Calculated properties

(101) surface of α-cristobalite SiO2 with 4.9 Q³ silanols/nm², band of the rock of CH3 bonded to N (the 3rd highest in wavenumber of 4 such; 2 modes per cell) at the reacting site after the step Hf-O-H* + SiH(NMe2)3 → Hf-O-SiH(NMe2)2* + HNMe2 (earlier: HfCl4 binds at O-H and loses Cl as HCl, then H2O replaces the grafted group's Cl with OH, releasing HCl (three times)), 1.6 nm² supercell / r2SCAN+rVV10 (remark: such values missed their lab check in r2SCAN+rVV10; the product may have lower forms) / intensity-weighted average harmonic wavenumber: 1170 1/cm / harmonic vibrational frequency upon H-to-D isotopic substitution: 939 1/cm